r²SCAN gives GaI5Pb (space group No. 85) a lightest principal electron mass of 0.20 m_0, a m*e along the heaviest axis of 4.40 m_0, a conduction-band density of states effective mass of 2.50 m_0, a vertical energy gap from the conduction band edge to the next band up of 0.22 eV, a minimum interband spacing to the next-higher band over near-edge electron states of 0.00 eV and a mh* along the lightest direction of 0.24 m_0.
r²SCAN predicts that Au3Sr4 (space group No. 220) has a cell volume per atom of 31.8 Å³ per atom.
r²SCAN gives CuGaGe (space group No. 216) a bulk modulus K of 94 GPa.
r2SCAN+rVV10 predicts that CsGeI3 (space group R3m) has a lowest zone-center optical phonon frequency of 32 1/cm, an ω_max(Γ) with LO–TO splitting of 169 1/cm and an average polar-mode frequency ⟨ω⟩ of 58 1/cm.
r2SCAN with independent particles and HSE06's gap, at 589 nm gives As2BaO8Ti (space group No. 12) a double refraction at 589 nm (if that is longer than the direct-gap wavelength) of 0.049 and an index of refraction at λ = 589 nm (if hν is below the direct bandgap) of 1.87.
an independent-particle absorption spectrum (r2SCAN, shifted to G0W0's gap) predicts that KMoAsO6 (space group P312) (gap: G0W0, wavelength: 589, thickness: 500) has a calculated absorption onset offset E_onset − Eg of 0.44 eV, an index of refraction n for 589 nm light of 2.03 and a birefringence at a wavelength of 589 nm of 0.213.
r2SCAN+rVV10 predicts that MgMn2Sb2 (space group P-3m1) has a density ρ of 5.28 g/cm3, an energy relative to competing phases of 53 meV/atom and an atomisation energy per atom of 3.11 eV per atom.
r2SCAN+rVV10 predicts that Cl2Hf2O11Te4 (space group No. 2) has an ε(0) of 15.7.
r²SCAN gives Lu2Na3O12P3 (space group No. 15) a calculated Eg^dir of 5.42 eV.
r²SCAN predicts that B5GaNb3 (space group No. 189) has a cell volume per atom of 10.4 Å³ per atom.
r²SCAN gives SiB3N3H4 (space group Cm) an ε_elec from r2SCAN of 2.98.
a learned potential, quasi-harmonic to first order, on a structure that the potential relaxed and DFT didn't gives skutterudite BaRu4Sb12 a mean linear thermal expansivity at 300 K calculated with a machine-learned force field (MLFF) of 8.6 ppm/K, a linear thermal expansivity α averaged over 300–1000 K with a machine-learned force field of 8.9 ppm/K, a thermodynamic Grüneisen parameter at 300 K computed with a machine-learned interatomic potential of 1.60, a thermal pressure coefficient at 300 K from a machine-learning potential of 2.68 MPa/K, a MLIP-predicted coefficient of thermal expansion αa at 300 K of 8.6 ppm/K and an αb (300 K, MLIP) of 8.6 ppm/K.
r2SCAN+rVV10 gives GaMgSbTe (space group No. 160) a density ρ of 4.60 g/cm3, an energy relative to competing phases of 84 meV/atom and an atomisation energy per atom of 3.07 eV per atom.
isotropic Eliashberg theory in PBEsol gives ZrBeB (space group P-6m2) an isotropic Migdal–Eliashberg critical temperature of 0.5 K.
Boltzmann equation in PET-MAD, on a structure that the potential relaxed and DFT didn't predicts that InO2Rb (space group No. 166) (temperature: 300) has an average κL at 300 K (MLIP, BTE) of 8.87 W m-1 K-1, a κL along the highest-κL direction (BTE, MLIP, 300 K) of 9.83 W m-1 K-1, a lattice thermal conductivity along the least conductive direction at 300 K (BTE, machine-learned potential) of 6.95 W m-1 K-1, a κL anisotropy (max/min) at 300 K from the phonon BTE with an ML potential of 1.41, a directionally averaged lattice thermal conductivity κL of the isotopically pure crystal at 300 K from the phonon BTE with an ML potential of 8.93 W m-1 K-1 and a MLIP-BTE average phonon linewidth normalized by frequency at 300 K of 2.2 %.
r2SCAN with independent particles and HSE06's gap, where absorption reaches 1 per μm gives Cl6I2NaNb (space group No. 2) (gap: HSE06, wavelength: 620, thickness: 500) a photon energy at which the absorption coefficient reaches 1 μm⁻¹ of 1.80 eV.
HSE06+D3 predicts that SnGeTe2 (space group R-3m) has a cell volume per atom of 27.7 Å³ per atom.
r2SCAN+rVV10 predicts that naphthalene (C10H8) has a density ρ of 1.30 g/cm3, an energy relative to competing phases of 139 meV/atom and an atomisation energy per atom of 5.32 eV per atom.
r²SCAN predicts that GaLa3N (space group No. 74) has a cell volume per atom of 26.0 Å³ per atom.
phonons alone in r2SCAN, at 300 K predicts that CaIn5Rh (space group No. 123) has a r2SCAN electron mean free path at 300 K of 11.4 nm.
r²SCAN predicts that HfOSc2 (space group No. 194) has a ρph(300 K) along the best-conducting direction (r2SCAN) of 43.28 uOhm cm, a r2SCAN electrical resistivity anisotropy ratio (max/min) of 2.45, a Ziman resistivity ρe-ph at T = 77 K (r²SCAN) of 11.12 uOhm cm, a r2SCAN relative temperature coefficient of the electron-phonon resistivity, d(ln ρ)/dT, at 300 K of 0.37 % per K, a Drude relaxation time at 300 K (r2SCAN) of 7.3 fs and a plasma energy ħω_p (r2SCAN) of 3.06 eV.
r²SCAN predicts that Br4Cs2Mg (space group No. 62) has a net spin moment of 0.00 Bohr magnetons per atom.
r²SCAN gives Ag2Te3 (space group C2) an ε_elec from r2SCAN of 19.48.
r²SCAN gives Li2ScZrN3 (space group R3m) a density ρ of 4.33 g/cm3, an energy relative to competing phases of 24 meV/atom and an atomisation energy per atom of 5.43 eV per atom.